DFT results

GGA-PBEsol gives Zr4FeCo in I422 a volume per atom of 17.9 Å3/atom. GGA-PBEsol predicts that BaSrO8 in P2/m (2 + 2 superlattice) (remark: doubtful: the cells may differ in a second way, such as a distortion that only some of them made, so their differences needn't come from the stated change) has a volume per atom of 16.6 Å3/atom. GGA-PBEsol gives InGa3P2As2 in P-4m2 a volume per atom of 22.6 Å3/atom. PET-OMat-S (machine-learned potential) predicts that Y4AgAuMg2 in P4/nmm (2/2 SL) has a volume per atom of 25.3 Å3/atom. MACE-MPA-0 (machine-learned potential) predicts that Co2Cu3Pd3 in Pmmm (1/1 SL) has a volume per atom of 13.2 Å3/atom. GGA-PBEsol predicts that MnVRh2 in P4/mmm (3/3 SL) (remark: not the ground state) has a volume per atom of 13.1 Å3/atom. HSE predicts that CaGeN in P4/nmm has a volume per atom of 15.8 Å3/atom. BEEF-vdW predicts that BeAlGaTe4 in I-4 (1/1 SL) has a volume per atom of 29.9 Å3/atom.